Calculated properties

Formula	System	Method	Remark	Area-normalised count of contacts from film oxygen to electrode platinum [per nm²]	Closest O(film)···Pt(electrode) contact [angstrom]	Interatomic distance averaged over O(film)···Pt(electrode) contacts [angstrom]	Area-normalised count of contacts from film barium to electrode platinum [per nm²]	Closest Ba(film)···Pt(electrode) contact [angstrom]	Interatomic distance averaged over Ba(film)···Pt(electrode) contacts [angstrom]
polar tetragonal (P4mm) BaTiO3(001) slab between the (001) faces of two short-circuited platinum electrodes	17 cation planes thick, ending in BaO, fcc Pt strained to fit the film, abrupt single-domain model, with Pb in place of all the outermost cations at its top interface, polarized toward the top interface, at the interface that the polarization points away from	r2SCAN+rVV10	not checked against measurements	6.4	2.11	2.11	31.8	2.89	3.54